Simulation summary

According to HSE06@PBE, the (010) surface of M-type LuTaO4 [C2/c] (16.3 Å film) has a calculated bandgap energy of 5.45 eV.
At the LDA (VWN) level, a (111) slab of L12 Pd3Fe [Pm-3m, No. 221] (film 4.5 angstroms in thickness) shows a calculated bandgap energy of 0.00 eV. Experimentally, bulk Pd3Fe (Pm-3m) has a band gap of 0 eV (a metal, no gap).
According to WC, InGa3Al2N6 [Cm, No. 8] has a calculated bandgap energy of 1.73 eV.
At the revPBE level, a (111) surface slab of CoSi2 (thickness of about 12 Å, with substitution of the outermost Si by Cu) shows a calculated bandgap energy of 0.00 eV.
According to HSE06@PBE, Ba2GeSe2Te2 [P21/m, No. 11] has a calculated bandgap energy of 1.55 eV.
According to hybrid DFT (HSE06), a (100) slab of theta-Al2O3 [C2/m, No. 12] (film 5.8 angstroms in thickness) has a calculated bandgap energy of 5.97 eV. Experimentally, bulk Al2O3 (θ, C2/m) has a band gap of 7.4 eV.
According to DFT (PBEsol), a (001) slab of MgO [Fm-3m, No. 225] (film 8.3 angstroms in thickness) has a calculated bandgap energy of 3.85 eV. When bulk MgO (rock-salt, Fm-3m) is measured, the band gap is 8.0 eV (approximate value).
At the HSE06@PBE level, BNbO4 [I41/amd, No. 141] shows a calculated bandgap energy of 4.73 eV.
According to DFT (PBE), the (100) surface of Nb2Mo3 [C2/m] (6.5 Å film) has a calculated bandgap energy of 0.00 eV.
According to LAK, ZrTa2C3 [Immm, No. 71] has a calculated bandgap energy of 0.00 eV.
According to HSE06@PBE, the (10-10) surface of InGa2P3 [P63mc] (6.8 Å film) has a calculated bandgap energy of 1.98 eV.
According to DFT (PBE), a (11-20) slab of Nb3VC2N2 [P-6m2, No. 187] (film 7.3 angstroms in thickness) has a calculated bandgap energy of 0.00 eV.
At the GW (G0W0 from PBEsol) level, ScIn2AlO6 [R3, No. 146] shows a calculated bandgap energy of 4.10 eV.
At the DFT (PBE) level, Ta2Mo3 [Fmmm, No. 69] shows a calculated bandgap energy of 0.00 eV.
At the PBE0@PBE level, 2H-SnS2 shows a calculated bandgap energy of 2.75 eV. Experiment gives it a band gap of 2.2 eV (CdI2 type, berndtite).
According to optB88-vdW, a sheet of ScHO2 [Cmc21] (3 layers) has a calculated bandgap energy of 4.47 eV.